DFT results

crystal	symmetry	system	measured	functional	result
monoclinic Cu2SiTe3	No. 9	temperature: 300	-	DFT-PBEsol	phonon thermal conductivity κ_ph in the best heat-conducting direction at room temperature (Boltzmann transport, PBEsol functional) 7.69 W/m·K; average lattice thermal conductivity of the isotopically pure crystal at room temperature (BTE, PBEsol) 7.47 W/m·K; PBEsol-BTE ratio of four-phonon to total scattering for heat-transporting modes at room temperature 14.8 %; phonon mean free path at 50% cumulative lattice thermal conductivity at room temperature (BTE, PBEsol) 137.3 nm; κ_L along a at room temperature (PBEsol, phonon BTE) 7.47 W/m·K; lattice thermal conductivity along the b axis at room temperature from the Boltzmann transport equation with PBEsol 7.15 W/m·K
RbB2PO6	Pna21	no spin	-	DFT-r2SCAN	calculated E_g^dir 6.29 eV
Ra2PbTiO6	Amm2	-	-	DFT-HSE06	calculated band gap E_g 1.42 eV
hexagonal W2NbCsSe6	No. 189	-	-	r²SCAN+rVV10	calculated density 6.51 g cm⁻³; formation energy ΔE_cp relative to the most competing phases -16 meV/atom; cohesive energy per atom 4.95 eV/atom
orthorhombic Be2SrSi2O7	No. 31	-	-	DFT-r2SCAN	calculated density 3.56 g cm⁻³; formation energy ΔE_cp relative to the most competing phases -8 meV/atom; cohesive energy per atom 6.35 eV/atom
triclinic In6SnO14H7	No. 1	compare: mixture	-	PBEsol against the same mixture relaxed again	formation energy with respect to competing phases (PBEsol) 13 meV/atom
triclinic Re8Hf3Pt3Se12S16	No. 2	-	-	vdW-DF-cx	net magnetization 0.00 Bohr magnetons per atom
LiB3O5	P21	temperature: 300	LiB3O5 (Pna21): thermal conductivity = 3.5 W/(m K) (single crystal, direction-dependent)	DFT-r2SCAN	r2SCAN Boltzmann-transport lattice thermal conductivity κ_l along the best-conducting direction at room temperature 6.69 W/m·K; directionally averaged lattice thermal conductivity κ_l at room temperature for a monoisotopic composition (Peierls–Boltzmann equation, r2SCAN) 5.19 W/m·K; r2SCAN BTE 4ph share of heat-carrying phonon scattering at room temperature 16.0 %; Λ_50 at room temperature (phonon BTE, r2SCAN) 19.7 nm; κ_ph,a (300 K, r2SCAN BTE) 6.28 W/m·K; κ_lat,b (300 K, BTE, r2SCAN) 5.31 W/m·K
HfTaC2	P4/mmm	-	-	DFT-r2SCAN	volume per atom 11.7 Å^3/atom
stannite GaZn2CuSe4	-	carriers: electrons	-	PBEsol, with HSE06's band energies	electron mobility μ_e along the most favorable axis, from full electron–phonon matrix elements 1300 cm² V⁻¹ s⁻¹; electron mobility perpendicular to the c axis in a tetragonal, trigonal or hexagonal crystal 1300 cm² V⁻¹ s⁻¹; electron mobility along the c axis 1200 cm² V⁻¹ s⁻¹; μ(m*_DOS/m_0)^(3/2) for electrons 59 cm² V⁻¹ s⁻¹; τ_m (electrons) 100 fs; magnitude of the Seebeck coefficient at an electron concentration of 10¹⁸ cm⁻³ in that model 210 μV K⁻¹
AgHgCdInS4	I-4	-	-	r²SCAN+rVV10	calculated density 5.56 g cm⁻³; formation energy ΔE_cp relative to the most competing phases 18 meV/atom; cohesive energy per atom 3.05 eV/atom
orthorhombic SiS (1 0 1) surface	No. 62	-	-	r²SCAN+D4	surface energy σ 0.15 J/m2
orthorhombic Ge9Si	No. 44	-	-	DFT-HSE06	calculated band gap E_g 0.88 eV
CoGeTe	Pbca	(001) surface, no spin	-	r²SCAN+rVV10	E_vac − E_VBM 5.13 eV
tetragonal Be4Cu	No. 87	-	-	phonons alone in r²SCAN, at 300 K	r2SCAN electron mean free path at room temperature 14.9 nm
monoclinic As2Se3	No. 12	-	-	DD-r²SCANH with spin-orbit coupling	DD-r²SCANH E_g(min. direct) − E_g(fundamental) 0.03 eV
BaGa2SiS6	P1	-	-	DFT-r2SCAN	clamped-ion dielectric permittivity ε(∞) 5.08; frequency of the lowest-lying optic mode at the zone centre 58 cm-1; wavenumber of the highest vibrational mode at the Brillouin zone center with TO–LO splitting 559 cm-1; mean polar phonon frequency 75 cm-1
tetragonal IrRh3Sc4 (1 1 6) surface	No. 139	-	-	DFT-r2SCAN	work function 3.74 eV
rhombohedral AuSr2Te	No. 166	-	-	r²SCAN+rVV10	volume per atom 34.5 Å^3/atom
trigonal Cu2SrLiSb2	No. 164	-	-	DFT-r2SCAN	net magnetization 0.00 Bohr magnetons per atom
Be3As2	I-42d	temperature: 300, bands: hse06, carriers: electrons, doping: 19	-	r²SCAN's bands fitted to HSE06's (with spin-orbit coupling)	energy gap E_g of the band structure used, at the HSE06+SOC level 1.03 eV
orthorhombic Cu2Ba3Li2KPo2Te6	No. 35	wavelength: 633, thickness: 10	-	r²SCAN, for the best-conducting or the mean polarisation	lowest plasmon energy for the electric field along the most conductive direction or averaged over directions 2.03 eV
trigonal Re3ON	No. 164	-	-	DFT-r2SCAN	heat of formation -0.50 eV/atom
rhombohedral Sc3H2S2	No. 166	-	-	DFT-r2SCAN	bulk modulus B 104 GPa